Task: estimate the GLLB-SC result for paraelectric LiNbO3 in R-3c (at 4.5 GPa).
Answer: calculated min. direct gap 5.117 eV
In the lab, LiNbO3 (R3c) at ambient pressure shows a smallest direct gap of 3.9 eV (single crystal, 298 K, direct transition).